Computed values

gaseous CoF2(OH), name: difluoro(hydroxo)cobalt | binary-encounter-Bethe (BEB) theory on G0W0 levels//ωB97X-D3(BJ) (remark: not checked against measurements) | peak total electron-impact ionization cross section: 7.54 Å² | electron energy at the peak of the ionization cross section: 118 eV
gaseous Ru(CO)3(tBu-dad), name: tricarbonyl(1,4-di-tert-butyl-1,4-diazabutadiene)ruthenium | binary-encounter-Bethe (BEB) theory on G0W0 levels//ωB97X-D3(BJ) (remark: not checked against measurements) | peak total electron-impact ionization cross section: 48.5 Å² | electron energy at the peak of the ionization cross section: 76 eV
gaseous ZnCl2(NMe3), name: dichloro(trimethylamine)zinc | binary-encounter-Bethe (BEB) theory on G0W0 levels//ωB97X-D3(BJ) (remark: this method missed its lab check) | peak total electron-impact ionization cross section: 20.0 Å²
gaseous P(SH)3, name: tris(sulfanyl)phosphine | binary-encounter-Bethe (BEB) theory on Hartree-Fock orbitals with an ωB97M-V threshold (remark: this method missed its lab check) | peak total electron-impact ionization cross section: 15.2 Å²
gaseous SnOF2, name: difluorooxotin | binary-encounter-Bethe (BEB) theory on G0W0 levels//ωB97X-D3(BJ) (remark: this method missed its lab check) | peak total electron-impact ionization cross section: 7.32 Å²
gaseous InF(NH2), name: amidofluoroindium | binary-encounter-Bethe (BEB) theory on Hartree-Fock orbitals with an ωB97M-V threshold (remark: this method missed its lab check) | peak total electron-impact ionization cross section: 7.27 Å²
gaseous SiH3(nBu), name: butylsilane | binary-encounter-Bethe (BEB) theory on Hartree-Fock orbitals with an ωB97M-V threshold (remark: this method missed its lab check) | peak total electron-impact ionization cross section: 14.9 Å²
gaseous AlHI2, name: hydridodiiodoaluminium | binary-encounter-Bethe (BEB) theory on G0W0 levels//ωB97X-D3(BJ) (remark: this method missed its lab check) | peak total electron-impact ionization cross section: 14.5 Å²
gaseous GeF2Cl2, name: dichlorodifluorogermane | binary-encounter-Bethe (BEB) theory on G0W0 levels//ωB97X-D3(BJ) (remark: this method missed its lab check) | peak total electron-impact ionization cross section: 10.8 Å²
gaseous GaMe2(hfac), name: (hexafluoroacetylacetonato)dimethylgallium | binary-encounter-Bethe (BEB) theory on Hartree-Fock orbitals with an ωB97M-V threshold (remark: this method missed its lab check) | peak total electron-impact ionization cross section: 22.8 Å²
gaseous Mg(EtCp)(NH2), name: amido(ethylcyclopentadienyl)magnesium | binary-encounter-Bethe (BEB) theory on Hartree-Fock orbitals with an ωB97M-V threshold (remark: this method missed its lab check) | peak total electron-impact ionization cross section: 21.0 Å²
gaseous Si(tBu)Cl3, name: (tert-butyl)trichlorosilane | binary-encounter-Bethe (BEB) theory on G0W0 levels//ωB97X-D3(BJ) (remark: this method missed its lab check) | peak total electron-impact ionization cross section: 24.3 Å²
gaseous SiMeEt, name: ethyl(methyl)silicon | binary-encounter-Bethe (BEB) theory on G0W0 levels//ωB97X-D3(BJ) (remark: this method missed its lab check) | peak total electron-impact ionization cross section: 13.5 Å²
gaseous Zn(SMe), name: (methanethiolato)zinc | binary-encounter-Bethe (BEB) theory on G0W0 levels//ωB97X-D3(BJ) (remark: this method missed its lab check) | peak total electron-impact ionization cross section: 11.0 Å²
gaseous Cu(O2CH)2, name: bis(formato)copper | binary-encounter-Bethe (BEB) theory on G0W0 levels//ωB97X-D3(BJ) (remark: not checked against measurements) | peak total electron-impact ionization cross section: 12.9 Å² | electron energy at the peak of the ionization cross section: 104 eV
gaseous ZnCl2(SMe2), name: dichloro(dimethyl sulfide)zinc | binary-encounter-Bethe (BEB) theory on G0W0 levels//ωB97X-D3(BJ) (remark: this method missed its lab check) | peak total electron-impact ionization cross section: 19.3 Å²
gaseous Al(NMe2), name: (dimethylamido)aluminium | binary-encounter-Bethe (BEB) theory on Hartree-Fock orbitals with an ωB97M-V threshold (remark: this method missed its lab check) | peak total electron-impact ionization cross section: 11.3 Å²
gaseous CFClBrI, name: bromochlorofluoroiodomethane | binary-encounter-Bethe (BEB) theory on Hartree-Fock orbitals with an ωB97M-V threshold (remark: this method missed its lab check) | peak total electron-impact ionization cross section: 13.8 Å²
gaseous AlMe2(acac), name: (acetylacetonato)dimethylaluminium | binary-encounter-Bethe (BEB) theory on G0W0 levels//ωB97X-D3(BJ) (remark: this method missed its lab check) | peak total electron-impact ionization cross section: 24.9 Å²
gaseous ZnCl, name: zinc monochloride | binary-encounter-Bethe (BEB) theory on Hartree-Fock orbitals with an ωB97M-V threshold (remark: this method missed its lab check) | peak total electron-impact ionization cross section: 6.39 Å²
gaseous Hf(SH)4, name: tetrakis(sulfanyl)hafnium | binary-encounter-Bethe (BEB) theory on G0W0 levels//ωB97X-D3(BJ) (remark: not checked against measurements) | peak total electron-impact ionization cross section: 21.5 Å² | electron energy at the peak of the ionization cross section: 61 eV
gaseous MgCl(OSiMe3), name: chloro(trimethylsiloxo)magnesium | binary-encounter-Bethe (BEB) theory on G0W0 levels//ωB97X-D3(BJ) (remark: this method missed its lab check) | peak total electron-impact ionization cross section: 20.7 Å²
gaseous CoMe(CO), name: carbonyl(methyl)cobalt | binary-encounter-Bethe (BEB) theory on G0W0 levels//ωB97X-D3(BJ) (remark: not checked against measurements) | peak total electron-impact ionization cross section: 10.7 Å² | electron energy at the peak of the ionization cross section: 88 eV
gaseous Si(OH)2(OMe), name: dihydroxo(methoxo)silicon | binary-encounter-Bethe (BEB) theory on G0W0 levels//ωB97X-D3(BJ) (remark: this method missed its lab check) | peak total electron-impact ionization cross section: 11.6 Å²
gaseous NiF(OH), name: fluoro(hydroxo)nickel | binary-encounter-Bethe (BEB) theory on G0W0 levels//ωB97X-D3(BJ) (remark: not checked against measurements) | peak total electron-impact ionization cross section: 6.60 Å² | electron energy at the peak of the ionization cross section: 118 eV
gaseous AsCl2(SH), name: dichloro(sulfanyl)arsine | binary-encounter-Bethe (BEB) theory on G0W0 levels//ωB97X-D3(BJ) (remark: this method missed its lab check) | peak total electron-impact ionization cross section: 14.9 Å²
gaseous La(OH)(OEt)2, name: diethoxo(hydroxo)lanthanum | binary-encounter-Bethe (BEB) theory on Hartree-Fock orbitals with an ωB97M-V threshold (remark: not checked against measurements) | peak total electron-impact ionization cross section: 21.7 Å² | electron energy at the peak of the ionization cross section: 80 eV
gaseous PH2(NHtBu), name: (tert-butylamino)phosphine | binary-encounter-Bethe (BEB) theory on Hartree-Fock orbitals with an ωB97M-V threshold (remark: this method missed its lab check) | peak total electron-impact ionization cross section: 16.9 Å²
gaseous FeCpMe(CO), name: carbonyl(cyclopentadienyl)(methyl)iron | binary-encounter-Bethe (BEB) theory on G0W0 levels//ωB97X-D3(BJ) (remark: not checked against measurements) | peak total electron-impact ionization cross section: 22.2 Å² | electron energy at the peak of the ionization cross section: 81 eV
gaseous Ge(SiCl3)Cl3, name: trichloro(trichlorosilyl)germane | binary-encounter-Bethe (BEB) theory on G0W0 levels//ωB97X-D3(BJ) (remark: this method missed its lab check) | peak total electron-impact ionization cross section: 25.3 Å²
gaseous CrBr3, name: chromium tribromide | binary-encounter-Bethe (BEB) theory on G0W0 levels//ωB97X-D3(BJ) (remark: not checked against measurements) | peak total electron-impact ionization cross section: 15.7 Å² | electron energy at the peak of the ionization cross section: 67 eV
gaseous OsO2, name: osmium dioxide | binary-encounter-Bethe (BEB) theory on G0W0 levels//ωB97X-D3(BJ) (remark: not checked against measurements) | peak total electron-impact ionization cross section: 8.32 Å² | electron energy at the peak of the ionization cross section: 86 eV